## intermediate in the gas-phase formation of Pt(SiH2Cl)(CH3)2Cl from Pt(CH3)2 and SiH2Cl2 via oxidative addition, singlet, with both the old and the new bonds
r2SCAN-D4//ωB97X-D3(BJ) results
remark: not checked against measurements
enthalpy change from the free reactants at 298 K: -115.0 kJ mol⁻¹

## product complex of the gas-phase silylation Ir(MeCp)(chd) + SiH4 → Ir(SiH3)(chd) + MeCpH, singlet; MeCpH: 1-methylcyclopentadiene, chd: 1,3-cyclohexadiene
ωB97M-V//ωB97X-D3(BJ) results
remark: not checked against measurements
enthalpy change from the free reactants at 298 K: -23.6 kJ mol⁻¹

## an intermediate of the gas-phase ligand exchange Rh(C2H4)2(acac) + AlH3 → RhH(C2H4)2 + AlH2(acac), singlet, with both the old and the new bonds; acac: acetylacetonate
ωB97M-V//ωB97X-D3(BJ) results
remark: not checked against measurements
enthalpy change from the free reactants at 298 K: -154.7 kJ mol⁻¹

## intermediate of the gas-phase silylation Mo(CH2CHCH2)Cp(CO)2 + Si2H6 → Mo(SiH3)Cp(CO)2 + SiH3CH2CHCH2, singlet, whose only reacting bonds are the old Mo-C and the new Mo-Si, off the path
r2SCAN-D4//ωB97X-D3(BJ) results
remark: not checked against measurements
enthalpy change from the free reactants at 298 K: 84.8 kJ mol⁻¹

## the reactant complex of the gas-phase reaction HfCpCl3 + SiF(OH)(OSiH3)2 → Hf(OSiF(OSiH3)2)Cl3 + CpH, singlet; second reactant: a molecular model of a silanol beside a fluoride; surface modeled: silica
PW6B95-D3(BJ)//ωB97X-D3(BJ) results
remark: not checked against measurements
enthalpy change from the free reactants at 298 K: -62.2 kJ mol⁻¹

## product complex of the gas-phase reaction Hf(CH3O)3Cp + C6H5OH → Hf(OC6H5)(CH3O)2Cp + CH3OH, singlet; second reactant: a molecular model of a phenolic hydroxyl; surface modeled: an oxidised carbon mask, or a resist
ωB97M-V//ωB97X-D3(BJ) results
remark: not checked against measurements
enthalpy change from the free reactants at 298 K: -55.6 kJ mol⁻¹

## association complex formed by WOF4 and SiH2Cl2 in the gas phase before they exchange ligands to yield WOClF3 and SiH2ClF, singlet
ωB97M-V//ωB97X-D3(BJ) results
remark: not checked against measurements
enthalpy change from the free reactants at 298 K: -29.2 kJ mol⁻¹

## reactant complex of the gas-phase oxidative addition MoCp(CO)(NO) + HI → MoHCpI(CO)(NO), singlet
ωB97M-V//ωB97X-D3(BJ) (ωB97X-V for some structures) results
remark: not checked against measurements
enthalpy change from the free reactants at 298 K: -94.1 kJ mol⁻¹